Calculated properties

InGaBi2 (space group I-42d) was studied in GGA-PBEsol, where its heat of formation equals 0.04 eV/atom.
ordered Sn1.5Si1.5Pb2 (space group No. 44) was studied in PET-OMAD-S (machine-learned potential) (remark: without LO-TO splitting), where its highest-frequency Γ mode without LO–TO splitting equals 306 cm⁻¹.
Within PET-MAD-S 1.6 (machine-learned potential), Sr2CN2H2 (space group No. 164) is found to have a frequency of the lowest Γ-point optical mode (negative values denote imaginary frequencies) of 71.66 cm⁻¹.
Within PET-MAD-S 1.6 (machine-learned potential), K2NiF4-type Ba2ZrO4 (uniaxial strain ε = +2% along [001]) is found to have an E(ε) − E(0) of 3.231 meV per atom and a uniaxial stress σ (positive in tension) of 2.983 GPa.
Within r²SCAN, GeTl2S4 (space group C2/m) is found to have a density of states within about 0.2 eV of the Fermi energy of 0.153 states/eV per atom.
Y3Sc2SiTe5 (space group No. 12) (biaxially strained by +1.6% in the (010) plane, cell otherwise fixed) was studied in GGA-PBEsol, where its calculated band gap equals 0.00 eV.
Ge2Si11C (space group No. 44) was studied in PET-OMat-S (machine-learned potential), where its atomic volume equals 19.1 A^3/atom.
Within HSE, HfV5Cr2 (space group No. 139) is found to have an atomic volume of 13.5 A^3/atom.